GFN1-xTB (tight binding) run on zinc-blende SnGe, under 3 GPa (remark: without LO-TO splitting) finished: ω_max(Γ) = 245 cm⁻¹
PBE run on GeSnO4 (space group P2_1/c), (001)-plane biaxial strain: +1.6% finished: total energy per atom referenced to zero strain = 4.936 meV per atom, average in-plane stress (tensile positive) = 4.289 GPa
MS2 run on TiNbCAl (space group R3m), cell parameters taken from TiNbCSi finished: density of states N(E) averaged over approximately E_F ± 0.2 eV = 0.322 states/eV per atom, mean magnitude of the group velocity on the Fermi surface = 3.609 10⁵ m/s
PBEsol run on Mn2AuAl (space group Pmmm), (001)-plane biaxial strain: -0.75% finished: total magnetic moment per atom = 1.47 μB per atom
HSE06@PBE run on BaAl2HfO6 (space group R32), under 4 GPa finished: theoretical E_g = 5.04 eV
r²SCAN+D3(BJ) run on Sn3S5Se (space group P3m1), +3% [0001] uniaxial strain finished: m_h* (harmonic average over directions) = 0.544 m0, total energy per atom referenced to zero strain = 1.485 meV per atom, tension-positive uniaxial stress = 0.684 GPa
PBE+D3 run on half-Heusler CdCuSb finished: volume per atom = 20.7 Å³ per atom
EAM (force field) run on AuPd4 (space group R-3m) (remark: without LO-TO splitting) finished: ω_max(Γ) = 202 cm⁻¹